Computed values

| Formula | Symmetry | System | Theory | Remark | Result |
|---|---|---|---|---|---|
| H<sub>5</sub>NF<sub>2</sub> | Imm2 | - | vdW-DF3-opt1 | without LO-TO splitting | top zone-centre optical mode 3324 cm⁻¹ |
| HfNi<sub>2</sub>Si<sub>2</sub> | I4/mmm | under 5 GPa pressure | r2SCAN-L | - | mean density of states in a window of roughly ±0.2 eV centred on E<sub>F</sub> 0.522 states/eV per atom |
| Fr<sub>2</sub>Li<sub>3</sub>Cl<sub>5</sub> | C2/m | - | HSE06 hybrid DFT | - | cell volume per atom 28.2 Å³ per atom |
| 2H delafossite copper(I) aluminate | - | - | SCAN | - | theoretical band gap 2.24 eV |